2H-InAs, -0.5% (11-20) biaxial strain
functional: GFN1-xTB (tight binding)
strain energy: 0.321 meV atom⁻¹
average in-plane stress (σxx + σyy)/2 (tensile > 0): -0.355 GPa

ordered GeS₀.₂₅Se₀.₂₅Te₀.₅, free-standing 2D crystal, +1% in-plane biaxial strain
functional: rev-vdW-DF2
ionization potential (IP): 4.57 eV

ZrTaNbN₃ (Imm2), +1.2% (001) biaxial strain
functional: PET-OMAD-S (machine-learned potential)
strain energy: 4.431 meV atom⁻¹
average in-plane stress (σxx + σyy)/2 (tensile > 0): 5.221 GPa

WSSe, free-standing 2D crystal, uniaxial strain of +4% parallel to the shortest primitive vector, no Poisson relaxation
functional: HSE06@PBE
computed minimum direct band gap: 1.853 eV

In (P6/mmm)
functional: r2SCAN
elastic stiffness constant C44: -9.45 GPa

WMo3S5Se3 (Cm), +2.4% biaxial strain in the (100) plane
functional: PBE+D3(BJ)
atomic volume: 18.9 Å^3/atom

ordered W₀.₅Mo₀.₅SeTe (P-6m2), ε_[1-100] = +2.25%, uniaxial
functional: LAK
computed minimum direct band gap: 0.544 eV

Li3NO4 (Pnma)
functional: PBE+D3(BJ)
conduction-band effective mass: 1.83 mₑ